monoclinic ZrO2 [P21/c, no. 14], point defect Ba_{Zr}, charge -1, spin 1/2, about C1 symmetry, nucleus: Ba with 8 O at 2.39 to 3.28 Å, part of the defect, 4.45 Å from the atom with the most spin
functional: PBEsol on HSE06 geometries
remark: this charge is never the stable one
quadrupole coupling eQVzz/h of ¹³⁷Ba: -112 MHz
net spin on the atom (in its Voronoi cell): 0.027 electrons

C on O's site with added H near the interface of amorphous Al2O3 on amorphous In3GaZn2O8, 0.3 Å into the amorphous Al2O3 from interface 1
functional: HSE06 hybrid DFT
remark: one site in one model; this method missed its lab check
isotropic C-13 hyperfine coupling of the atom with the most spin (charge state +2): 109.3 MHz

α-PbO2-type TiO2 with 4 Sb for Ti and 1 Ti vacancy in 12 formula units, stress-free, lowest-energy arrangement identified
functional: HSE06 on r2SCAN+rVV10 geometries
remark: the same calculation in r2SCAN+rVV10 missed its lab check; the rutile cell can't hold a distortion that may lower it; these methods wrongly put other TiO2 phases below rutile; the α-PbO2-type cell's phonons weren't tested
energy relative to the rutile phase: -11.2 meV per formula unit

Si2H6* → 2 SiH3* reaction on silicon-terminated NiSi2(111) carrying a 1.7 nm⁻² PF3 precoverage, 1.15 nm² of surface per periodic cell
functional: harmonic transition-state theory on optB88-vdW//rev-vdW-DF2
remark: the same calculation in rev-vdW-DF2 missed its lab check on clean surfaces' barriers; only an estimate, as no saddle converged
log10 of the forward rate constant in s⁻¹ (200 °C): 2.7
log10 of the forward rate constant in s⁻¹ (300 °C): 4.2
log10 of the forward rate constant in s⁻¹ (400 °C): 5.3
log10 of the reaction probability per collision from the gas (300 °C, if the layer doesn't block it): -6.4